{"formula": "InGaZnO₄ (amorphous, low density, 5.53 g/cm³)", "case": "O atom (bonded to 2 In and 3 Zn at 1.98 to 2.32 Å), quenched sample no. 4, free of defects", "xc": "r²SCAN with semicore states", "remark": "such values missed their lab check; a learned potential made the glass", "electric quadrupole coupling constant C_Q of the O-17 nucleus [MHz]": -1.54}
{"formula": "isolated neutral Kr–Rb atom pair", "case": "lowest-energy state found, μ > 0 for Rb(δ+) polarity", "xc": "scalar-relativistic r²SCAN", "electric dipole moment μ(r = 0.7 Å) [D]": 0.44, "electric dipole moment μ(r = 0.8 Å) [D]": 0.43, "electric dipole moment μ(r = 0.9 Å) [D]": 0.37, "electric dipole moment μ(r = 1 Å) [D]": -0.10, "electric dipole moment μ(r = 1.1 Å) [D]": -0.02, "electric dipole moment μ(r = 1.2 Å) [D]": -0.02}
{"formula": "OH- and H-passivated Si(100)-2×1 (one of each per dimer, OH lining one side of the row and H the other)", "case": "N atom (bonded to 2 C and Zr; accepting an H bond from O; one of 4 alike) of intact adsorbed Zr(NMe2)4, at a coverage of 0.85/nm²", "xc": "PBEsol ΔSCF on r²SCAN+rVV10 geometries", "remark": "not checked against measurements; at best metastable, as a reacted form is lower", "N 1s core-electron binding energy shift (ΔCEBE) from N attached to 2 C and one Zr in gaseous Zr(N(CH3)2)4 [eV]": -0.80}
{"formula": "amorphous SiO₂ with 4.1 OH/nm²", "case": "reaction [C4H7O2]* + MoO2Cl2 → Cl* + [C4H7O2]MoO2Cl at a full inhibitor layer of butanoic acid (bound by nPrCOOH + OH* → C4H7O2* + H2O; 3.4 per nm²), less one molecule per cell,, 1.45 nm² supercell", "xc": "ωB97M-V//r²SCAN+rVV10", "remark": "not checked against measurements; from a constrained structure, not a true saddle; one patch of a glass that a learned potential made; the slab has a lower form", "ΔE‡ relative to the separated reactants [eV]": 0.76, "activation barrier relative to the adsorbed state [eV]": 1.55}
{"formula": "non-crystalline In–Ga–Zn oxide with [In]:[Ga]:[Zn] = 1:3:2", "case": "O atom (bonded to 1 In and 2 Ga; 1.85 Å from the defect) at interstitial H (charge -1; as a hydroxyl; nearest metals Zn at 2.3 Å, Ga at 2.4 Å, Ga at 2.4 Å, In at 2.8 Å and In at 3.2 Å)", "xc": "LAK on r²SCAN geometries", "remark": "such values missed their lab check; a learned potential made the glass; metals trap two of the electrons, and in HSE06 such forms are almost never as stable as charge +1; includes a lasting rearrangement of the glass", "electric quadrupole coupling constant C_Q of the O-17 nucleus [MHz]": 3.88}
{"formula": "non-crystalline In–Ga–Zn oxide with [In]:[Ga]:[Zn] = 4:2:3", "case": "O atom (bonded to 2 In, 1 Ga and 1 Zn; 2.79 Å from the defect) at an O vacancy holding two H (charge +2; as one H on metal and a hydroxyl; the missing O was bonded to 4 In; nearest metals In at 2.1 Å, In at 2.3 Å, In at 2.6 Å, In at 2.6 Å and In at 3.3 Å)", "xc": "r2SCAN", "remark": "not checked against measurements; a learned potential made the glass; without the cell's charged background, about 0.2 eV higher per unit of positive charge; with the core hole its sign may differ", "initial-state chemical shift of the O 1s binding energy from its mean in the defect-free film [eV]": 0.14, "initial-state contribution to the O 1s binding energy shift, referenced to the same atom with no defect present [eV]": 0.27}
{"formula": "alpha-Al2O3", "sg": "R-3c", "case": "In migration by the interstitial mechanism, path: the lowest for long-range travel, charge +3", "xc": "r2SCAN", "remark": "a rival form or path lies close; not checked against measurements", "migration energy E_m at ΔV/V_0 = -1.5% (hydrostatic) [eV]": 3.684, "migration energy E_m at ΔV/V_0 = +1.5% (hydrostatic) [eV]": 3.369, "activation energy for migration under -2% biaxial strain in the (001) plane [eV]": 2.980, "activation energy for migration under +2% biaxial strain in the (001) plane [eV]": 3.952, "migration energy at -1% strain under uniaxial stress along [100], most favorable orientation [eV]": 3.433, "migration energy at +1% strain under uniaxial stress along [100], most favorable orientation [eV]": 3.613}
{"formula": "isolated neutral F–Sc atom pair", "case": "lowest-energy state found, classical scattering from the repulsive branch, F incident on Sc at rest, as a function of laboratory energy", "xc": "scalar-relativistic r²SCAN", "remark": "not checked against measurements", "nuclear stopping cross section at 142 eV [eV Å²]": 130, "nuclear stopping cross section at 427 eV [eV Å²]": 226, "nuclear stopping cross section at 1423 eV [eV Å²]": 363, "nuclear stopping cross section at 4268 eV [eV Å²]": 444}
{"formula": "alloy Ag₀.₇₅Zn₀.₂₅ with atoms randomly distributed on an fcc lattice", "xc": "r2SCAN", "mean QTAIM (Bader) charge of Zn [e]": 0.26, "mean QTAIM (Bader) charge of Ag [e]": -0.09}
{"formula": "free-standing wurtzite (P6_3mc) GaN(0001) slab with 4 cation layers", "case": "2×2 cell, with 1 × (N³⁻ added on the positive face and N³⁻ taken off on the negative face) per 35 Å² cell", "xc": "r²SCAN+rVV10", "remark": "not checked against measurements; unsure, as the film's gap is nearly or fully closed in r2SCAN+rVV10", "surface formation energy (mean of both faces) [J m-2]": 3.02, "formation energy E_f with respect to bulk wurtzite (P63mc) [meV per cation]": 827.4, "vacuum level step across the film (positive-polarization side minus negative-polarization side) [eV]": -0.74}
{"formula": "the gas-phase silylation WCl5 + SiH2Cl2 → W(SiHCl2)Cl4 + HCl", "xc": "PW6B95-D3(BJ)//ωB97X-D3(BJ)", "remark": "not checked against measurements; strong spin-orbit coupling is left out", "activation enthalpy ΔH‡ at 298 K for the doublet pathway from isolated reactants [kJ/mol]": 116.4}
{"formula": "perovskite LaPdO₃", "case": "r²SCAN meta-GGA geometry, axes labelled b, a, c from longest to shortest", "xc": "r2SCAN", "areal ballistic conductance for transport normal to the (001) plane [×10¹⁵ S/m²]": 0.484, "areal ballistic conductance for transport normal to the (100) plane [×10¹⁵ S/m²]": 0.515, "areal ballistic conductance for transport normal to the (010) plane [×10¹⁵ S/m²]": 0.223, "areal ballistic conductance for transport normal to the (110) plane [×10¹⁵ S/m²]": 0.427, "areal ballistic conductance for transport normal to the (101) plane [×10¹⁵ S/m²]": 0.424, "areal ballistic conductance for transport normal to the (011) plane [×10¹⁵ S/m²]": 0.408}
{"formula": "electron-impact cracking of InCl₃(AsH₃) gas to InCl₃⁺ + AsH₃ + 2e⁻", "xc": "ωB97M-V//ωB97X-D3(BJ)", "remark": "not checked against measurements", "thermochemical threshold E_th(0 K) [eV]": 11.58}
{"formula": "amorphous In-Ga-Zn oxide (In:Ga:Zn = 1:2:1)", "case": "O atom (bonded to 1 In and 2 Ga; 2.81 Å from the defect) at an O vacancy (charge +2; the missing O was bonded to 2 In and 1 Ga; nearest metals In at 2.4 Å, Ga at 2.6 Å, Ga at 2.8 Å, In at 3.0 Å and Ga at 3.2 Å)", "xc": "r2SCAN", "remark": "such values missed their lab check; a learned potential made the glass", "electric quadrupole coupling constant C_Q of the O-17 nucleus [MHz]": 4.80, "quadrupolar asymmetry parameter η_Q": 0.78}
{"formula": "the gas-phase reaction S(NEt2)2 → S(NHEt)(NEt2) + C2H4", "xc": "transition-state theory on ωB97M-V//PBE0-D3(BJ)", "remark": "not checked against measurements", "log10 of the high-pressure-limit unimolecular rate constant k∞ in s⁻¹ at 200 °C": -18.3, "log10 of the high-pressure-limit unimolecular rate constant k∞ in s⁻¹ at 300 °C": -12.7, "log10 of the high-pressure-limit unimolecular rate constant k∞ in s⁻¹ at 400 °C": -8.8}
{"formula": "amorphous In-Ga mixed oxide with a molar In-to-Ga ratio of 1:1", "case": "O atom (bonded to 3 In at 2.06 to 2.19 Å), quenched sample no. 1, free of defects", "xc": "r2SCAN", "remark": "such values missed their lab check; a learned potential made the glass", "electric quadrupole coupling constant C_Q of the O-17 nucleus [MHz]": 4.79, "quadrupolar asymmetry parameter η_Q": 0.44}
{"formula": "amorphous In-Ga mixed oxide with a molar In-to-Ga ratio of 1:2", "case": "O atom (bonded to 1 In and 2 Ga; 2.74 Å from the defect) at interstitial H (charge -1; as H on metal; nearest metals Ga at 1.5 Å, Ga at 2.1 Å, In at 2.8 Å, Ga at 2.8 Å and In at 2.9 Å)", "xc": "HSE06 on r²SCAN geometries", "remark": "such values missed their lab check; a learned potential made the glass; usually not the lowest form at this charge", "electric quadrupole coupling constant C_Q of the O-17 nucleus [MHz]": 6.15}
{"formula": "dissociative electron ionisation of isolated Bi(NH₂) (products: Bi⁺, NH₂, 2 e⁻)", "xc": "ωB97M-V//ωB97X-D3(BJ)", "remark": "not checked against measurements; an atom's spin-orbit lowering may be too small", "thermochemical threshold E_th(0 K) [eV]": 9.29}
{"formula": "amorphous HfO₂ with 6.7 OH/nm²", "case": "reaction O-[C5H13O2Si]* + Hf(NEtMe)4 → O-Hf(NEtMe)3* + [C5H13O2Si]NEtMe* (Hf(NEtMe)4 = tetrakis(ethylmethylamido)hafnium) at a full inhibitor layer of trimethoxy(propyl)silane (bound by Si(nPr)(OMe)3 + H* → SiC5H13O2* + CH4O; 2.5 per nm²), less one molecule per cell,, 1.19 nm² supercell", "xc": "optB88-vdW//r²SCAN+rVV10", "remark": "not checked against measurements; an unconfirmed saddle; one patch of a glass that a learned potential made", "ΔE‡ relative to the separated reactants [eV]": 0.50}
{"formula": "aqueous conversion of [Zn(S2O3)(H2O)5] (octahedral, singlet, ligand bound by 1 S) to [Zn(S2O3)(H2O)4] (trigonal bipyramidal, singlet, ligand bound by 1 S)", "case": "balanced by liquid water; ligand, in any protonation state: thiosulfate", "xc": "LC-ωPBE-D3(BJ)/SMD//B3LYP-D4 with no outer waters", "remark": "not checked against measurements", "standard Gibbs energy change at 25 °C [kJ/mol]": -4.8}
{"formula": "elementary step CH₃NH* + * → CH₃N* + H* on Rh(111)", "xc": "harmonic transition-state theory on rev-vdW-DF2", "remark": "this method missed its lab check on barriers", "log10 k_f(200 °C) in s⁻¹": 6.1, "log10 k_f(300 °C) in s⁻¹": 7.4, "log10 k_f(400 °C) in s⁻¹": 8.3, "300 °C reverse rate constant per site at unit coverages, log10(k/s⁻¹)": 1.7}
{"formula": "amorphous Ga-Zn oxide (Ga:Zn = 1:2)", "case": "O atom (bonded to 1 Ga and 3 Zn; 3.55 Å from the defect) at interstitial H (charge -1; as a hydroxyl; nearest metals Ga at 2.3 Å, Ga at 2.5 Å, Ga at 2.6 Å, Zn at 3.1 Å and Zn at 3.1 Å)", "xc": "r2SCAN", "remark": "not checked against measurements; a learned potential made the glass; metals trap two of the electrons, and in HSE06 such forms are almost never as stable as charge +1; without the cell's charged background, about 0.2 eV higher per unit of positive charge; with the core hole its sign may differ", "initial-state chemical shift of the O 1s binding energy from its mean in the defect-free film [eV]": 0.41, "initial-state contribution to the O 1s binding energy shift, referenced to the same atom with no defect present [eV]": 0.08}
{"formula": "amorphous In-Ga-Zn oxide (In:Ga:Zn = 4:1:1)", "case": "In atom (bonded to 5 O at 2.04 to 2.31 Å), defect-free, quenched sample 2", "xc": "LAK on r²SCAN geometries", "remark": "such values missed their lab check, which had only other elements; a learned potential made the glass", "indium-115 quadrupolar coupling C_Q [MHz]": -170}
{"formula": "pristine Cu₂O(111)", "case": "Hf atom (in Cl3Hf; bonded to 3 Cl, and to 2 O of the surface) of the adsorbed product of the step HfCl4 → HfCl3* + Cl*, at a coverage of 0.81/nm²", "xc": "PBEsol ΔSCF on r²SCAN+rVV10 geometries", "remark": "not checked against measurements; another termination may be more stable; the surface is metastable, as it has a lower form; the product may have lower forms; less sure, as electrons probably drifted into a level that the hole pulls down; less sure for a transition metal in a compound", "hafnium 4f7/2 core-electron binding energy shift (ΔCEBE) from Hf bonded to 4 Cl in gaseous HfCl₄ [eV]": -2.70}